Simulation summary

GGA-PBEsol gives a (0001) film of Al3Ni2 (about 10 Å thick, with Pt for the outermost Al) an electron work function of 4.61 eV. PET-MAD-S 1.6 (machine-learned potential) predicts that HfSn (#198) has a ΔE_f of -0.30 eV atom⁻¹. GGA-PBEsol predicts that strontium substituting for barium (Sr(Ba)) in ThCr2Si2-type BaRh₂As₂ (site fraction 1/5) has a D(E) averaged from about 0.4 eV below to about 0.4 eV above E_F of 0.643 states/eV per atom. SevenNet-0+D3(BJ) (machine-learned potential) gives LaY₃Zr₄O₁₄ (#166) a transverse elastic wave velocity in the polycrystal of 3.785 km/s and a Θ_D (elastic) of 526.8 K. PBE+D3(BJ) predicts that calcite-type ZnCO₃ has a theoretical bandgap energy of 3.73 eV. GGA-PBEsol predicts that delta′-Ti₂N(1 1 0) (film thickness 7.3 Å) has an average nearest-neighbor distance of 1.986 angstrom, a vertical distance between the film's topmost and bottommost nuclei of 5.715 angstrom and a separation of the closest pair of atoms of 1.914 angstrom. SevenNet-0 (machine-learned potential) gives sphalerite-type CdSe(1 1 0) (film thickness 10.8 Å) a surface energy per unit area of 0.27 J/m². LDA gives the (010) surface of NiAl3 (C2/m) (4.2 Å film) a surface energy per unit area of 1.51 J/m². GGA-PBEsol gives the (100) surface of SnSi5 (I-4m2) (4.0 Å film, hydrogen-capped) an E_vac − E_CBM of 3.29 eV. Measurements on BiFeO3 (R3c) find a = 5.579, c = 13.869 Å (rhombohedrally distorted perovskite, ceramic, 298 K). GGA-PBE gives rhombohedral BiFeO3 (R3c) a unit-cell parameter a of 5.619 angstrom and a unit cell dimension c of 14.02 angstrom. GGA-PBE gives a neutral niobium-site vacancy (V(Nb)) in ordered Ta₀.₅Nb₀.₅N (#25) (32 atoms/cell) a D(E) averaged from about 0.4 eV below to about 0.4 eV above E_F of 0.222 states/eV per atom. MACE-MPA-0 (machine-learned potential) gives Pb substituting for Ge in W2MoGeSi5 (P1) (1 in 4) a substitution energy of 3.31 eV. GGA-PBEsol predicts that Tl₂WCl₆ (#225) has a theoretical bandgap energy of 0.00 eV. r2SCAN+D3(BJ) gives ordered AlP₀.₅As₀.₂₅Sb₀.₂₅(11-20) (#160) (film thickness 10.1 Å) an E_vac − E_CBM of 4.52 eV. r2SCAN+rVV10 gives a two-dimensional (2D) nanosheet of GeSb₂Te₄ (#160) (2-layer slab) (remark: doubtful: the gap is so narrow that the bands may be crossed or inverted) a theoretical min. direct gap of 0.059 eV. GGA-PBE gives a neutral Na-on-Cd antisite in NaScHgCd (P4mm) (32-atom cell, from the pure elements) (remark: doubtful: it includes the strain energy of another functional's geometry) a ΔE_f of 0.79 eV.